Calculated properties

Within r2SCAN, Mo3AlGa2Sb3 in Fmm2 (ε_biax = -0.8% in the (100) plane) is found to have a cell volume per atom of 17 Å3/atom.

SrAuZn2Sn in I4mm was studied in vdW-DF-C09, where its cell volume per atom equals 22 Å3/atom.